DFT results

Compound & System & Functional & Remark & Minimum energy thermochemically required for the reaction at 0 K [eV] \\
\hline
gas-phase dissociative ionization e⁻ + As(NMe2)3 → As(NMe2)2 + NMe2⁺ + 2 e⁻ & - & r2SCAN-D4//ωB97X-D3(BJ) & not checked against measurements; a ground state's spin is unsure; the ion is taken intact, though it has a lower isomer & 10.76 \\
the gas-phase dissociative ionization e⁻ + MoO2ClBr → MoOClBr⁺ + O + 2 e⁻ & - & r2SCAN-D4//ωB97X-D3(BJ) & not checked against measurements & 15.23 \\
electron-induced loss of a singly charged iodine cation from gas-phase WOI$_{2}$ leaving neutral WOI and 2 free electrons & - & B2GP-PLYP-D3(BJ)//ωB97X-D3(BJ) & not checked against measurements; includes a large, rough spin-orbit shift & 13.82 \\
CHCl⁻ formation from C$_{2}$HCl$_{3}$ by gas-phase DEA with loss of neutral CCl$_{2}$ & parent molecule: trichloroethylene & r2SCAN-D4//ωB97X-D3(BJ) & not checked against measurements & 4.40 \\